Rh3Zn2Sb (P-3m1) by RPA@r2SCAN => heat of formation -0.51 eV atom⁻¹
FeRhPt4 (Amm2) by mBEEF (remark: doubtful: it includes the strain energy of another functional's geometry) => heat of formation -0.14 eV atom⁻¹